Calculated properties

IrSn₃S₈ [R3̄m] by r²SCAN+rVV10 -> field gradient Vzz (Sn) -6.47 ×10²¹ V/m², field gradient's asymmetry (Sn) 0.48
Cu3SbS4 [Pmn21] by DFT (r2SCAN) -> electrons per atom (filled shells, Cu 3d) 9.7, band centre from the Fermi level (filled shells, Cu 3d) -2.35 eV, electrons per atom (filled shells, Sb 5s) 1.5, band centre from the Fermi level (filled shells, Sb 5s) -11.24 eV, electrons per atom (filled shells, Sb 5p) 2.5, electrons per atom (filled shells, S 3p) 4.8
CrTa₁₂ [R3̄m] by DFT (r2SCAN) -> nearest neighbours (Ta–Ta) 2.54 Å, nearest neighbours (Ta–Cr) 2.58 Å
TaCuBi₂O₆ [P2₁/c] by r²SCAN shifted to the HSE06 gap -> onset of direct absorption at 1 per μm 3.06 eV, calculated onset above band gap 0.35 eV, onset of direct absorption at 10 per μm 3.43 eV, direct absorption at 589 nm 0.00 per μm, efficiency of an ideal solar cell 0.5 μm thick by direct absorption 3.8 %